First-principles data

Crystal  Symmetry  Case  Method  Remark  me* [m_0]  experimental value
thortveitite-type Mg2As2O7  -  -  r²SCAN+rVV10  -  0.41  -
C4HN5  P2_1/c  uniaxial strain ε = +0.5% along [100]  r²SCAN+D3(BJ)-ATM  -  2.65  -
C8H8N2O2  C2/c  at 3 gigapascals  HSE06+D3  -  1.47  -
CO2  R-3c  at 1 gigapascals  LMBJ  -  3.29  -
InGa4P2As3  Imm2  -  r²SCAN  -  0.07  -
S  C2/c  -  r²SCAN+D3(BJ)  -  0.79  -
PbCdSnS3  P3m1  -  r²SCAN  -  0.27  -
zircon-type LuVO4  I4_1/amd  -  r²SCAN  -  1.18  -
Cs2TiF2I4  C2/m  -  MN15-L  doubtful  2.08  -
K2SnAs2  Ibam  -  HSE06  -  0.18  -
Ge2TeS3  C2  -0.5% uniaxial strain along [010]  revTPSS  -  0.44  -
C26H26S2  P-1  at 1 gigapascals  rVV10  doubtful: two programs disagree under rVV10  3.02  -
α-PbO2-type MgH2  -  -  vdW-DF-cx  -  0.51  -
C5FeO5  C2/c  at 0.5 gigapascals  LAK  -  3.42  -
Rb2CaMgSb2  P-4m2  uniaxial strain ε = +0.5% along [001]  PBEsol+D3  -  0.15  -
cubic perovskite RbCaH3  -  +0.8% (001) biaxial strain  LDA  -  0.49  -
GeTiO3  P4mm  at 8 gigapascals  HSEsol  -  0.36  -
LiICl2  P6_3/mmc  -  N12-SX  -  0.56  -
InAl2P2As  P3m1  -  MVS  -  0.41  -
C27H20OS2  P-1  -  r²SCAN+D3(BJ)  -  4.72  -
KAuH3  I4/mmm  -  vdW-DF2  -  0.32  -
Ne  Im-3m  +3% biaxial strain parallel to (001), zero out-of-plane strain  HSE06+D3  -  0.78  unstrained Ne (solid, Fm-3m): electron mass = 0.5 m_e (from Wannier series of methyl iodide impurity, impurity absorption spectra)
MgCd4SSe4  R3m  -  PBEsol  -  0.09  -
Kr  P63/mmc  +1% uniaxial strain along [1-100]  LDA  -  0.40  unstrained Kr (solid, Fm-3m): electron mass = 0.5 m_e (from Wannier series of methyl iodide impurity, impurity absorption spectra)
TiSi2O6  C2  +3.6% shear, axes [001] and [010]  LDA  doubtful  6.00  -
alpha-WSnO4  -  +1.5% shear, axes [001] and [100]  PBEsol  -  1.71  -
MgTlAlTe4  I-4  -  PBEsol  -  0.29  -
BeFeSi  I4mm  -  PBEsol  doubtful: the gap is so narrow that the bands may be inverted  1.34  -
ZrMoWO8  Cm  -1.5% uniaxial strain along [010]  GLLB-SC  -  1.28  -
Sr2MoO5  I4mm  fixed Ba2MoO5 cell  HSE06  doubtful  4.84  -
Cd2HfTiO6  R3  ε = +3% along [0001], all other strain components zero  N12  -  1.02  -
CsInMo2O8  P-3m1  uniaxial strain ε = +2.4% along [11-20]  LAK  -  2.52  -